Computed values

Ta2V3Mn (#166), on the lattice of Zr2V3Mn / AM05 / calculated band-gap energy 0.00 eV
TaHf3C4 (#221) / r2SCAN / resistivity ρ at 300 K 16.6 μΩ-cm